DFT results

When Hg4SnGeSe8 (C2) (+3.6% uniaxial strain along [010]) is calculated with DFT-PBE, the strain energy E<sub>s</sub> is 2.694 meV per atom and the uniaxial stress (+ tensile, − compressive) is 0.840 GPa.

We ran PET-OMat-S (machine-learned potential) on Ag<sub>12</sub>Sn<sub>3</sub>Sb (#25) (+1.5% uniaxial deformation along [100]) and found that its strain energy E<sub>s</sub> is 0.657 meV per atom and its uniaxial stress (+ tensile, − compressive) is 0.692 GPa.

We ran MACE-MPA-0 (machine-learned potential) on SnSi4C5 (P3m1) (+2% uniaxial strain along [0001]) and found that its strain energy E<sub>s</sub> is 5.852 meV per atom and its uniaxial stress (+ tensile, − compressive) is 7.899 GPa.

When RuO4 (P-43n) (+1.2% biaxial strain in the (111) plane) is calculated with rev-vdW-DF2, the strain energy E<sub>s</sub> is -0.065 meV per atom and the mean in-plane stress σ<sub>∥</sub> (positive = tensile) is 0.277 GPa.

When Fe<sub>2</sub>CoNi<sub>3</sub>B<sub>6</sub> (#38) (-2.25% biaxial strain parallel to (010), zero out-of-plane strain) is calculated with SevenNet-l3i5 (machine-learned potential), the strain energy E<sub>s</sub> is 16.54 meV per atom and the mean in-plane stress σ<sub>∥</sub> (positive = tensile) is -15.52 GPa.

When Nb<sub>2</sub>AsP (#44) (-1.5% uniaxial deformation along [010]) is calculated with DFT-PBEsol, the strain energy E<sub>s</sub> is 2.529 meV per atom and the uniaxial stress (+ tensile, − compressive) is -3.087 GPa.

We ran r2SCAN+D3(BJ) on a nanosheet of Zn<sub>2</sub>PBr (-1.5% uniaxial strain along the shortest lattice vector) and found that its strain energy E<sub>s</sub> is 1.462 meV per atom and its uniaxial stress as force per unit width (positive for tension) is -0.906 N/m.

We ran GFN1-xTB (tight binding) on CuPt-ordered InGaP2 (R3m) (+0.5% uniaxial strain along [0001]) and found that its strain energy E<sub>s</sub> is 0.210 meV per atom and its uniaxial stress (+ tensile, − compressive) is 0.562 GPa.

When lead zirconate titanate 50/50 (#160) (biaxial ε<sub>∥</sub> = -0.5%, (0001) plane) is calculated with MACE-MPA-0+D3(BJ) (machine-learned potential), the strain energy E<sub>s</sub> is 0.589 meV per atom and the mean in-plane stress σ<sub>∥</sub> (positive = tensile) is -1.385 GPa.

We ran PET-MAD-S 1.6 (machine-learned potential) on LiYAgP2 (Pmmm) (-2% uniaxial strain along [010]) (remark: doubtful: it relaxed to a cell whose proportions differ from the given one's by over 8%) and found that its strain energy E<sub>s</sub> is 2.871 meV per atom and its uniaxial stress (+ tensile, − compressive) is -2.564 GPa.

We ran rVV10 on TaWS2Se2 (P3m1) (+0.75% biaxial strain in the (0001) plane) and found that its strain energy E<sub>s</sub> is 1.577 meV per atom and its mean in-plane stress σ<sub>∥</sub> (positive = tensile) is 1.637 GPa.

We ran DFT-PBEsol on Sc<sub>2</sub>GaAl<sub>3</sub>N<sub>6</sub> (#8) (+2% uniaxial deformation along [001]) and found that its strain energy E<sub>s</sub> is 2.922 meV per atom and its uniaxial stress (+ tensile, − compressive) is 4.078 GPa.

We ran optB88-vdW on AgInBr<sub>2</sub> (#164) (+4.5% biaxial strain parallel to (0001), zero out-of-plane strain) and found that its strain energy E<sub>s</sub> is 23.96 meV per atom and its mean in-plane stress σ<sub>∥</sub> (positive = tensile) is 2.639 GPa.

We ran PET-OMat-S (machine-learned potential) on CoNi3Si8 (P4/mmm) (+1.12% shear strain between [110] and [001]) and found that its strain energy E<sub>s</sub> is 0.365 meV per atom and its shear component of the stress tensor is 0.674 GPa.

We ran GFN1-xTB (tight binding) on GeBi<sub>4</sub>Te<sub>7</sub> (#164) (+3% biaxial strain parallel to (0001), zero out-of-plane strain) and found that its strain energy E<sub>s</sub> is 17.82 meV per atom and its mean in-plane stress σ<sub>∥</sub> (positive = tensile) is 2.995 GPa.

We ran PET-OMat-S (machine-learned potential) on BST 50/50 (#123) (biaxial ε<sub>∥</sub> = +1.5%, (001) plane) and found that its strain energy E<sub>s</sub> is 5.489 meV per atom and its mean in-plane stress σ<sub>∥</sub> (positive = tensile) is 4.483 GPa.

When CsCl-type MnRh (+2% biaxial strain parallel to (001), zero out-of-plane strain) is calculated with MACE-MPA-0 (machine-learned potential), the strain energy E<sub>s</sub> is 14.04 meV per atom and the mean in-plane stress σ<sub>∥</sub> (positive = tensile) is 7.560 GPa.

We ran PET-MAD-S 1.6 (machine-learned potential) on YRu<sub>3</sub>Si<sub>2</sub> (#191) (+3% biaxial strain parallel to (10-10), zero out-of-plane strain) and found that its strain energy E<sub>s</sub> is 38.29 meV per atom and its mean in-plane stress σ<sub>∥</sub> (positive = tensile) is 12.25 GPa.

We ran PET-OMAD-S (machine-learned potential) on YIn<sub>2</sub>Cu<sub>3</sub>O<sub>6</sub> (#12) (+1.2% uniaxial deformation along [001]) and found that its strain energy E<sub>s</sub> is 0.719 meV per atom and its uniaxial stress (+ tensile, − compressive) is 1.403 GPa.

We ran SevenNet-l3i5+D3(BJ) (machine-learned potential) on W<sub>4</sub>SeS<sub>7</sub> (#160) (biaxial ε<sub>∥</sub> = +1%, (0001) plane) and found that its strain energy E<sub>s</sub> is 2.904 meV per atom and its mean in-plane stress σ<sub>∥</sub> (positive = tensile) is 2.594 GPa.

We ran MACE-MPA-0 (machine-learned potential) on IrRh<sub>2</sub>Co<sub>9</sub> (#189) (biaxial ε<sub>∥</sub> = +1.5%, (0001) plane) and found that its strain energy E<sub>s</sub> is 7.595 meV per atom and its mean in-plane stress σ<sub>∥</sub> (positive = tensile) is 6.491 GPa.

When B20 cobalt monosilicide (biaxial ε<sub>∥</sub> = +2.4%, (001) plane) is calculated with DFT-PBEsol, the strain energy E<sub>s</sub> is 15.50 meV per atom and the mean in-plane stress σ<sub>∥</sub> (positive = tensile) is 9.499 GPa.

We ran PET-MAD-S 1.6+D3(BJ) (machine-learned potential) on Cd<sub>2</sub>Hg<sub>2</sub>SeTe<sub>3</sub> (#8) (sheared by +2.25% between the [100] and [010] axes) and found that its strain energy E<sub>s</sub> is 0.535 meV per atom and its shear component of the stress tensor is 0.230 GPa.

We ran DFT (LDA) on Ga<sub>2</sub>TeSe (#160) (+2% biaxial strain parallel to (0001), zero out-of-plane strain) and found that its strain energy E<sub>s</sub> is 6.978 meV per atom and its mean in-plane stress σ<sub>∥</sub> (positive = tensile) is 2.048 GPa.